AlN (aluminum nitride), lithium–zinc defect pair (Li$_{Al}$–Zn$_{Al}$), Q = 0, S = 3/2, point group ~Cs | DD-PBE0 on HSE06 geometries | integrated spin density summed over all Al sites: 0.01 electrons | integrated spin density summed over all Li sites: 0.11 electrons | integrated spin density summed over all N sites: 2.84 electrons | integrated spin density summed over all Zn sites: 0.04 electrons